{"formula": "monoclinic Ti4Se3S", "sg": "#5", "xc": "SCAN+rVV10", "calculated band gap E_g [eV]": 0.00}
{"formula": "rhombohedral Y2Cd3O6", "sg": "#160", "xc": "GW (G0W0 from HSE06)", "calculated band gap E_g [eV]": 2.56}
{"formula": "cubic He", "sg": "#229", "case": "under 1.5 GPa pressure", "xc": "r2SCAN+rVV10", "calculated band gap E_g [eV]": 19.47}
{"formula": "C38H40Cl6N6O2S2", "sg": "P-1", "xc": "mBEEF", "calculated band gap E_g [eV]": 0.77}